{"formula": "Sc2Os5B4", "sg": "Pbam", "xc": "r2SCAN meta-GGA", "volume per atom [Å^3/atom]": 11.8}
{"formula": "GeSe", "sg": "Cmcm", "xc": "r²SCAN+D4", "interlayer sliding barrier [meV/Å²]": 5.41, "sliding energy barrier (higher value if there are two interlayer gaps) [meV/Å²]": 5.41}
{"formula": "GaAl3N4", "sg": "Pm", "xc": "HSE06+D3", "formation energy from the elements [eV per atom]": -1.36}
{"formula": "ZnFeCrO4", "sg": "Imma", "xc": "r²SCAN+U", "crystallographic density Dx [g/cc]": 5.34, "formation energy ΔEcp relative to the most competing phases [meV atom⁻¹]": 0}
{"formula": "MoOsBe", "sg": "Pnma", "xc": "r2SCAN meta-GGA", "compression modulus [GPa]": 283}
{"formula": "Ca5Sn2As6", "sg": "Pbam", "xc": "r2SCAN meta-GGA", "formation energy from the elements [eV per atom]": -1.04}
{"formula": "ScMnSi", "sg": "P-62m", "xc": "r2SCAN meta-GGA", "minimum anti-site pair energy [eV]": 1.75}
{"formula": "K2Cu5Te5", "sg": "Cmcm", "case": "(130) facet", "xc": "r2SCAN meta-GGA", "workfunction [eV]": 4.49}
{"formula": "BaSr2O3", "sg": "P-3m1", "case": "O_i", "xc": "r²SCAN, against HSE06's band edges", "acceptor ionisation energy (EA − EV) [eV]": 2.61, "depth ΔE of the deepest defect level from the closer of Ec and Ev [eV]": 1.55}
{"formula": "WZnAl2", "sg": "I4/mmm", "xc": "r2SCAN meta-GGA", "crystallographic density Dx [g/cc]": 8.63, "formation energy ΔEcp relative to the most competing phases [meV atom⁻¹]": -17, "atomization energy per atom [eV per atom]": 4.31, "density of states at the Fermi energy [per eV per atom]": 0.07}
{"formula": "Nb3AlC", "sg": "Cmcm", "case": "dilute Be dopant", "xc": "DFT (PBEsol)", "ΔH_sol(Be on Al site) [eV]": 0.02, "heat of solution of beryllium on the aluminum sublattice at the solubility limit [eV]": 0.29, "volume change per Be atom substituting for Al [Å3]": -5.6}
{"formula": "Cs2SnAs2Se6", "sg": "P-3", "case": "(0001) facet", "xc": "r²SCAN+rVV10", "CBM depth below vacuum (semi-local functional) [eV]": 3.05, "semilocal ionization energy [eV]": 3.70}
{"formula": "Ca2MgTeO6", "sg": "C2/m", "xc": "r2SCAN meta-GGA", "volume per atom [Å^3/atom]": 11.7}
{"formula": "Zr5Si2Sb2", "sg": "Cmce", "xc": "r2SCAN meta-GGA", "volume per atom [Å^3/atom]": 20.9}
{"formula": "MgHg12", "sg": "Im-3", "xc": "r²SCAN+rVV10", "compression modulus [GPa]": 37}
{"formula": "Bi3SbSe6", "sg": "P21/m", "case": "(10-1) facet", "xc": "r²SCAN+D4", "surface energy σ [J/m2]": 0.29}